PBEsol run on pilsenite (Bi4Te3) (R-3m), (11-20) surface, 11.2 Å film finished: surface energy = 0.50 J/m^2